First-principles data

[HSE06] aluminum on the indium site near the interface of a-HfO₂ on a-In₂O₃, 3.0 Å into the amorphous In2O3 from interface 1 (remark: one site in one model; the glass itself may hold the carrier; this method missed its lab check): +2/0 CTL referenced to the VBM of amorphous In₂O₃ = 1.58 eV